Calculated properties

La-Ag-Zn compound LaAg2Zn2, (100)-cut slab, thickness ≈ 8 Å, indices referred to the ordered cell, Au substituted for the outermost Ag; r2SCAN; WF: 3.58 eV
PtTe5 (platinum telluride) (space group P2/m, No. 10), (100) face, film 10.2 angstroms in thickness; HSE06; WF: 4.98 eV
Ti-Rh-Al compound TiRh2Al (space group I4/mmm, No. 139), (100) face, film 8.2 angstroms in thickness; PBEsol; WF: 4.48 eV
Fe-Co-Ni compound Fe2Co2Ni (space group R3m, No. 160), (11-20) face, film 3.7 angstroms in thickness; HSE12s; WF: 3.68 eV
Cu-Sn compound Cu2Sn3 (space group P63/mmc, No. 194), (0001) face, film 12.6 angstroms in thickness; BEEF-vdW; WF: 4.34 eV
MgPt2Si2 (magnesium platinum silicide) (space group C2/m, No. 12), (010) face, film 10.3 angstroms in thickness; r²SCAN+SOC; WF: 4.43 eV
Ba2Pt2Al (space group R-3m), (11-20) surface, 8.7 Å film; HISS; WF: 2.42 eV
Hf-Zn-Ga compound Hf2Zn2Ga (space group P4/mbm, No. 127), (100) face, film 9.6 angstroms in thickness; r2SCAN; WF: 3.67 eV
ZrBi (space group P4/nmm), (001) surface, 18.8 Å film; r2SCAN; WF: 4.43 eV
Ti6Ni2N (titanium nickel nitride) (space group C2/m, No. 12), (100) face, film 20.1 angstroms in thickness; LDA; WF: 4.56 eV
Mg-Zr-Sn compound MgZrSn (space group P4/nmm, No. 129), (100) face, film 10.2 angstroms in thickness; HSE06; WF: 3.81 eV
Pt-Ag-Cu compound PtAg2Cu3 (space group Pmmm, No. 47), (110) face, film 6.6 angstroms in thickness; rMS-RPBEl; WF: 4.64 eV
MnFe5Ni4 (space group P4mm), (110) surface, 5.2 Å film; HSE06; WF: 4.24 eV
Mo-Mn-Al compound MoMn2Al, (110)-cut slab, ≈8 Å thick, Al → Ga substitution at the outermost Al sites; LDA; WF: 4.75 eV
MgZrRh (space group Pnma), (001) surface, 12.2 Å film; HSE06; WF: 3.41 eV
V-Ir-Al compound VIr2Al8 (space group Immm, No. 71), (001) face, film 11.1 angstroms in thickness; r²SCAN+SOC; WF: 4.65 eV
TaCrN (tantalum chromium nitride) (space group P31m, No. 157), (10-10) face, film 4.4 angstroms in thickness; PBEsol; WF: 3.89 eV
Pd8Al2Sb (palladium aluminum antimonide) (space group C2/m, No. 12), (100) face, film 6.6 angstroms in thickness; BEEF-vdW; WF: 4.74 eV
BaPt4Si4 (space group I4/m), (100) surface, 4.2 Å film; PBEsol; WF: 4.57 eV
Zr2NiGe2 (space group C2/m), (001) surface, 8.5 Å film; SG4; WF: 3.60 eV
Ti2Ge (titanium germanide) (space group I4/mcm, No. 140), (101) face, film 7.8 angstroms in thickness; LDA; WF: 3.75 eV
HfW2TiO8 (space group Imm2), (010) surface, 10.2 Å film; HSE06; WF: 3.95 eV
Nb-Pd compound NbPd2 (space group I4/mmm, No. 139), (100) face, film 6.7 angstroms in thickness; mBEEF; WF: 4.33 eV
SnTe3 (tin telluride) (space group P4/mmm, No. 123), (110) face, film 12.6 angstroms in thickness; r²SCAN+rVV10 (remark: doubtful); WF: 4.56 eV
CMo2NTa2 (11-20) (space group P-3m1, No. 164), film 9.3 angstroms in thickness; HSE03+SOC; WF: 3.78 eV
ZrMnGe2 (space group P4/nmm), (100) surface, 11.2 Å film; HSE06; WF: 4.30 eV
BaCu2Sb2 (barium copper antimonide) (space group P4/nmm, No. 129), (100) face, film 9.3 angstroms in thickness; r²SCAN+SOC; WF: 3.84 eV
Mg-Ru-Ga compound MgRuGa, (100)-cut slab, thickness ≈ 10 Å, indices referred to the ordered cell, Al substituted for the outermost Ga; PBEsol; WF: 4.25 eV
Nb-Al compound Nb3Al2 (space group P4/mbm, No. 127), (100) face, film 13.9 angstroms in thickness; AM05; WF: 3.79 eV
TaV2N (tantalum vanadium nitride) (space group C2/m, No. 12), (010) face, film 6.5 angstroms in thickness; TM; WF: 4.42 eV
Ti-Ru compound Ti5Ru3, (110)-cut slab, ≈9 Å thick, Ru → Mn substitution at the outermost Ru sites; r2SCAN; WF: 4.42 eV
Hf2NbSnS8 (hafnium niobium tin sulfide) (space group P2/m, No. 10), 2D sheet, N = 2 layers; TM; WF: 5.52 eV